DFT results

Crystal & Symmetry & Functional & Incompressibility [GPa] \\
\hline
Al$_{2}$GeSe$_{4}$ & P$\bar{3}$m1 & r2SCAN+D4 & 34 \\
Ba$_{2}$Sc$_{10}$Mg$_{6}$Zr$_{14}$SiC$_{19}$ & P$\bar{3}$m1 & DFT-r2SCAN & 88 \\
Pt$_{3}$Be & Pm$\bar{3}$m & DFT-r2SCAN & 248 \\
MgO$_{2}$ & Pnnm & r2SCAN+rVV10 & 144 \\
Ni$_{2}$SnSe$_{3}$ & P2$_{1}$ & DFT-r2SCAN & 77 \\
NaNd2FeO6 & P21 & r2SCAN+U & 122 \\
CsZr$_{2}$V$_{3}$O$_{12}$ & P2$_{1}$3 & DFT-r2SCAN & 62 \\
MgPdO3 & R-3 & r2SCAN+rVV10 & 176 \\
CrWO$_{6}$ & P$\bar{1}$ & r2SCAN+U+rVV10 & 51 \\
Sc$_{3}$Ti$_{3}$C$_{5}$ & Cm & DFT-r2SCAN & 157 \\
CaPt & Pnma & DFT-r2SCAN & 66 \\
NiSc$_{2}$TiO$_{6}$ & R3 & r2SCAN+U & 196 \\